## gas-phase ion-pair formation e⁻ + SiF2(NHtBu) → SiF2⁻ + NHtBu⁺ (rearranged) + e⁻
PBE0-D3(BJ)//ωB97X-D3(BJ) results
remark: not checked against measurements
E<sub>th</sub> (thermochemical, 0 K): 6.92 eV